DFT results

RhInBi (No. 216) by r2SCAN → stiffness matrix element C11 146 GPa, stiffness matrix element C12 75.9 GPa, stiffness matrix element C44 25.2 GPa
arsenic mononitride (No. 12) by r2SCAN+rVV10 → stiffness matrix element C46 1.8 GPa
NaBa2ReO6 (Fm-3m) by r2SCAN → stiffness matrix element C11 171 GPa, stiffness matrix element C12 55.3 GPa, stiffness matrix element C44 50.8 GPa
SrAg4Zn2 (No. 139) by r2SCAN → stiffness matrix element C11 95.2 GPa, stiffness matrix element C12 70.9 GPa, stiffness matrix element C13 46.5 GPa, stiffness matrix element C33 138 GPa, stiffness matrix element C44 16.4 GPa, stiffness matrix element C66 20.1 GPa
antiperovskite Ce3AlC by r2SCAN → stiffness matrix element C11 134 GPa, stiffness matrix element C12 21.7 GPa, stiffness matrix element C44 39.4 GPa
CaAu2P4 (No. 70) by r2SCAN → stiffness matrix element C44 5.3 GPa, stiffness matrix element C55 11.2 GPa, stiffness matrix element C66 40.8 GPa
Pt13In9 (No. 12) by r2SCAN → stiffness matrix element C11 277 GPa, stiffness matrix element C12 113 GPa, stiffness matrix element C13 120 GPa, stiffness matrix element C22 238 GPa, stiffness matrix element C23 147 GPa, stiffness matrix element C33 238 GPa
RbZn(HSeO3)2Cl (No. 13) by r2SCAN → stiffness matrix element C46 -1.1 GPa
CaFe2(SeO3)4 (No. 1) by r2SCAN+U → stiffness matrix element C24 -10.4 GPa, stiffness matrix element C25 -2.5 GPa, stiffness matrix element C26 -5.8 GPa, stiffness matrix element C34 -10.1 GPa, stiffness matrix element C35 5.4 GPa, stiffness matrix element C36 -5.3 GPa
CuHg2BS4 (No. 82) by r2SCAN → stiffness matrix element C11 113 GPa, stiffness matrix element C12 69.5 GPa, stiffness matrix element C13 67.4 GPa, stiffness matrix element C33 96.1 GPa, stiffness matrix element C44 39.4 GPa, stiffness matrix element C66 39.6 GPa
potassium tricyanomethide (No. 2) by r2SCAN → stiffness matrix element C44 6.6 GPa, stiffness matrix element C55 3.3 GPa, stiffness matrix element C66 2.7 GPa, stiffness matrix element C14 -0.2 GPa, stiffness matrix element C15 -0.9 GPa, stiffness matrix element C16 0.4 GPa
iron platinum (No. 51) by r2SCAN → stiffness matrix element C11 343 GPa, stiffness matrix element C12 124 GPa, stiffness matrix element C13 141 GPa, stiffness matrix element C22 415 GPa, stiffness matrix element C23 143 GPa, stiffness matrix element C33 345 GPa
Ti2Nb5Mo4 (No. 12) by r2SCAN → stiffness matrix element C11 294 GPa, stiffness matrix element C12 136 GPa, stiffness matrix element C13 134 GPa, stiffness matrix element C22 303 GPa, stiffness matrix element C23 125 GPa, stiffness matrix element C33 282 GPa
BiScS2 (No. 166) by r2SCAN → stiffness matrix element C11 98.1 GPa, stiffness matrix element C12 40.0 GPa, stiffness matrix element C13 31.7 GPa, stiffness matrix element C33 216 GPa, stiffness matrix element C44 7.5 GPa, stiffness matrix element C14 1.1 GPa
HfZr2Sb3 (No. 63) by r2SCAN → stiffness matrix element C44 45.9 GPa, stiffness matrix element C55 83.8 GPa, stiffness matrix element C66 77.5 GPa
MoPt2 (No. 71) by r2SCAN → stiffness matrix element C11 506 GPa, stiffness matrix element C12 237 GPa, stiffness matrix element C13 134 GPa, stiffness matrix element C22 447 GPa, stiffness matrix element C23 225 GPa, stiffness matrix element C33 526 GPa
VNiAs (No. 62) by r2SCAN → stiffness matrix element C44 76.9 GPa, stiffness matrix element C55 78.0 GPa, stiffness matrix element C66 91.9 GPa
Ti6IrPt (Pm-3) by r2SCAN → stiffness matrix element C11 278 GPa, stiffness matrix element C12 117 GPa, stiffness matrix element C44 47.2 GPa
Y2CuGe (No. 38) by r2SCAN → stiffness matrix element C11 139 GPa, stiffness matrix element C12 55.0 GPa, stiffness matrix element C13 50.9 GPa, stiffness matrix element C22 133 GPa, stiffness matrix element C23 43.1 GPa, stiffness matrix element C33 132 GPa
(NO)(IF5)(NO3) (No. 2) by r2SCAN+rVV10 → stiffness matrix element C45 2.0 GPa, stiffness matrix element C46 -2.0 GPa, stiffness matrix element C56 0.8 GPa
TiPd4Pt (Cmmm) by r2SCAN → stiffness matrix element C44 98.6 GPa, stiffness matrix element C55 104 GPa, stiffness matrix element C66 109 GPa
Be2Sn2AsP3 (C2) by r2SCAN → stiffness matrix element C44 66.0 GPa, stiffness matrix element C55 48.3 GPa, stiffness matrix element C66 65.4 GPa, stiffness matrix element C15 -12.2 GPa, stiffness matrix element C25 -0.9 GPa, stiffness matrix element C35 12.3 GPa
Tl2Hg3S4 (No. 15) by r2SCAN+rVV10 → stiffness matrix element C46 3.3 GPa
Sc2Mg3In (No. 69) by r2SCAN → stiffness matrix element C44 43.1 GPa, stiffness matrix element C55 32.6 GPa, stiffness matrix element C66 31.8 GPa